Simulation summary

At the PBEsol level, In2SeBr2Cl2 (space group Fmmm) shows a hole effective mass (harmonic mean over directions) of 0.334 m_e, a Voigt–Reuss–Hill shear modulus of 4.84 GPa, a Hill-averaged Young's modulus of 13.16 GPa, a Γ-point frequency of the computational cell's topmost phonon branch of 243.3 1/cm, an E_mix (ref. In2SeCl4 and In2SeBr4, both I4/mmm) of 0.173 meV atom⁻¹ and a polycrystalline Poisson's ratio ν (Hill average) of 0.359. At the MS0 level, TiCu2Al (space group Fm-3m) shows a density of states within about 0.2 eV of the Fermi energy of 0.395 states/eV per atom and an average electron speed at the Fermi level of 5.388 10⁵ m/s. At the r2SCAN+D4+SOC level, Au2GaAlSe4 (space group I-42m) shows a calculated band-gap energy of 0.0 eV. According to BEEF-vdW, CsKAgSb (space group P21/m) has a calculated direct band gap of 1.264 eV. At the BEEF-vdW level, Sc2Pt2BiSb (space group P-4m2) shows a volume per atom of 23 Å3/atom. At the r2SCAN level, Pb2ZnO2BrCl (space group Cm) shows a hole effective mass (harmonic mean over directions) of 0.939 m_e. According to HSE06, ScPdCu (space group Cmcm) has a calculated band-gap energy of 0.0 eV. At the mBEEF level, Zr2V3Ir (space group R-3m) shows a formation enthalpy of -0.5 eV/atom. According to PBEsol, ZrTi3N2 (space group Imma) (at 8 gigapascals) has a lowest ω_opt(Γ) (< 0 if imaginary) of 62.92 1/cm. At the r2SCAN+rVV10 level, MoRuNiAl (space group F-43m) shows a net spin moment of 0.3 Bohr magnetons per atom. At the EAM (force field) level, NiPt (space group R-3m) (+2.25% biaxial strain in the (10-10) plane, other dimensions held) (remark: without LO-TO splitting) shows an ω_max(Γ) of 230 1/cm. At the r2SCAN level, SrCa3Ag6Al2 (space group R3m) shows a volume per atom of 22 Å3/atom.